First-principles data

[r2SCAN+rVV10] MgF2 bulk phase (P42/mnm), etch reaction MgF2(s) + 2 THF(g) → MgF2(THF)2(g): energy of the overall reaction per atom removed = 1.91 eV
[r2SCAN+rVV10] Ta(110) whose terrace holds 7.3 F atoms per nm², etch step *TaOF2 + *F → TaOF3(g) (the Ta is an adatom, and takes F from the terrace), 1.23 nm² slab cell: ΔZPE of reaction with the products at infinite separation = 0.00 eV
[rev-vdW-DF2] clean tungsten (110) surface, ordered monolayer of the thiol C11H25NS (R-SH → RS* + ½ H2, R = 11-aminoundecyl), 4.72 molecules/nm², 1 per cell (remark: this kind of calculation missed its lab check): coating thickness t (highest atom of the surface before coating to highest atom of the monolayer, H ignored) = 14.6 Å
[r2SCAN meta-GGA] zinc-blende gallium monoarsenide (F-43m, cubic), pair made of Ga-site Si and Ga-site Be, charge 0, Cs symmetry, local vibrational mode: the 5th highest of 6: change in harmonic wavenumber when the defect's silicon-28 atom is replaced by silicon-30 = -10.1 cm-1